First-principles data

With r2SCAN+rVV10, we obtain for a tetragonal W5Si3(110)/trigonal Te(10-10) stack (remark: this method failed a lab check: work of separation) an ideal work of separation of 2.42 J m-2. Calculations on a rhombohedral Ni3C(11-23)/monoclinic InNbO4(010) stack with r2SCAN+rVV10 (remark: this method failed a lab check: work of separation) yield an ideal work of separation of 1.49 J m-2.